{"formula": "Sr(SH)I", "sg": "P2₁/m", "xc": "r2SCAN+rVV10", "G [GPa]": 10, "tensile modulus [GPa]": 28}
{"formula": "half-Heusler YNiBi", "sg": "F4̄3m", "xc": "r²SCAN", "G [GPa]": 55, "tensile modulus [GPa]": 136}